Q: What does PBEsol give for Fe5Cd (Cmmm)?
A: The density of states N(E) averaged over approximately EF ± 0.2 eV is 0.773 states/eV per atom, the spin polarisation of the electronic states near the Fermi level is -18.45 % and the max. atomic spin moment ms is 2.498 μ_B.